DFT results

compound  space group  system  theory  remark  result
Cu2CaSiTe4  I-42m  -  LDA  -  volume 28 Å3/atom
SnSc2Mg  P4/mmm  -  PBEsol  -  formation energy -0.5 eV atom⁻¹
CdAu2Al  P4/mmm  -  PBEsol  without LO-TO splitting  top zone-centre optical mode 243 1/cm
Al4Ir2MoNb  P-4m2  -  HSE12s  -  volume 15 Å3/atom
anti-NiAs-type MoH  -  -  HSE06  -  calculated band-gap energy 0.0 eV
Ge2Y2S5  P-3m1  -  r2SCAN+rVV10  -  formation energy -1.4 eV atom⁻¹
GeSe  P4/nmm  on the lattice of GeS  optB88-vdW  -  frequency of the highest optical mode at Γ in the computed cell 109.0 1/cm
rock-salt HfC  Fm-3m  +1% biaxial strain in the (111) plane  HSE06  without LO-TO splitting  top zone-centre optical mode 412 1/cm
Al3P2As  P3m1  at 1 GPa  HSE06  -  calculated minimum direct band gap 3.311 eV
Pt3CaB  P-6m2  -  HSE06  -  mean density of states in a window of roughly ±0.2 eV centred on E_F 0.113 states/eV per atom
GeZr2S3Se3  P3m1  -0.75% biaxial strain in the (10-10) plane  rVV10  without LO-TO splitting  top zone-centre optical mode 318 1/cm
Pd3V  Pm-3m  -  PBEsol+DMFT  -  largest long-lived d-shell local moment in the paramagnetic state 1.720 μ_B; largest instantaneous d-electron local moment 2.435 μ_B; effective mass enhancement 2.577
ferroelectric NbLiO3  -  -  PBEsol+DMFT  -  largest long-lived d-shell local moment in the paramagnetic state 0.048 μ_B; largest instantaneous d-electron local moment 1.359 μ_B
Hf4P  Pm-3m  -  MACE-MPA-0 (machine-learned potential)  without LO-TO splitting  top zone-centre optical mode 404 1/cm
NbZrO4F  P222_1  -  PBEsol  -  bulk modulus B 151 GPa
AlGa4Ir4B  C2/m  -  BEEF-vdW  -  formation energy -0.4 eV atom⁻¹